Simulation summary

In2PrLi [#225] / r2SCAN+rVV10 / bulk modulus: 47 GPa